First-principles data

At the GLLB-SC level, h-tungstia (space group P6/mmm, hexagonal) shows a mean electron mass of 0.40 electron masses. Experimentally, WO3 (P21/c) has an electron mass of 0.9 m_e (298 K, approximate value). At the DFT (r2SCAN) level, Zn8S5Se3 (space group P3m1) shows a mean electron mass of 0.17 electron masses. According to DFT (LDA), Ge₃Si₃N₈ (space group Pm, monoclinic) ((100) plane strained biaxially by -1.5%) (remark: doubtful) has a mean electron mass of 0.49 electron masses. At the PBE+D3 level, KO₃Br (space group R3m, rhombohedral) ((0001) plane strained biaxially by -3%) shows a mean electron mass of 0.72 electron masses. At the DFT-PBEsol level, wurtzite gallium mononitride ((0001) plane strained biaxially by +1%) shows a mean electron mass of 0.15 electron masses. In experiments on unstrained GaN (wurtzite, P63mc), the electron mass is 0.2 m_e (300 K). At the r2SCAN+rVV10 level, HfSiN₂O (space group Cc, monoclinic) shows a mean electron mass of 0.52 electron masses. At the DFT (LDA) level, YGa2BN4 (space group P3m1) shows a mean electron mass of 0.24 electron masses. According to DFT (r2SCAN), ReO3-type scandium(III) fluoride (remark: doubtful) has a mean electron mass of 1.65 electron masses.